Computed values

With G0W0@ωB97X-D3(BJ)//ωB97X-D3(BJ), we obtain for gaseous GeH2(OMe2) (name: (dimethyl ether)dihydridogermanium) (remark: not checked against measurements) a vertical ionization energy from occupied level 11 (counted from the HOMO, degenerate levels as one) of 22.4 eV, a vertical ionization energy from occupied level 12 (counted from the HOMO, degenerate levels as one) of 24.5 eV and a vertical ionization energy from occupied level 13 (counted from the HOMO, degenerate levels as one) of 33.2 eV.